First-principles data

crystal  space group  lab value  functional  computed Eg (direct) [eV]  density [g/cm^3]  decomposition energy ΔEd (compound minus competing phases) [meV per atom]
corderoite (Hg3S2Cl2)  I213  optical gap = 3.2 eV, density = 6.827 g/cm³ (corderoite, from X-ray cell)  HSE06 hybrid DFT  3.10  6.45  -51